SrCaAg2Sb2 in P-3m1 by r²SCAN+rVV10 -> absolute value of eQV_zz/h at the antimony nucleus 160 MHz, maximum antimony nuclear quadrupole resonance (NQR) frequency 48.0 MHz
Mg5TiPt6 in Immm by DFT (r2SCAN) -> shear modulus 67.1 GPa, elastic modulus (E) 174 GPa, Poisson coefficient 0.30, ρ 12 g cm⁻³, bulk modulus B 146 GPa, elastic anisotropy index Aᵁ 0.59
Ag4GeO4 in P-1 by r²SCAN with spin–orbit coupling -> valence-band spin splitting 0.00 meV, α (VB spin splitting) 0.00 eV Å, conduction band spin-splitting energy 0.00 meV, k-linear conduction-band spin-splitting coefficient 0.00 eV Å
LiPd2Au5 in I4/mmm by DFT (r2SCAN) -> nearest-neighbour spacing d(Au–Au) 2.78 Å, nearest-neighbour bond length d(Li–Au) 2.78 Å, nearest-neighbour bond length d(Pd–Au) 2.78 Å